Simulation summary

## Fe5V3Zn2 (P4/mmm, no. 123)
r2SCAN results
average volume per atom: 12.7 A^3/atom

## AlBiNi2O6 (P4/nmm, no. 129)
r2SCAN+U+rVV10 results
average volume per atom: 10.7 A^3/atom

## O7Ta2W (C2/c, no. 15)
r2SCAN+rVV10 results
average volume per atom: 11.7 A^3/atom

## Br7IrPt (C2/m, no. 12)
r2SCAN+rVV10 results
average volume per atom: 26.9 A^3/atom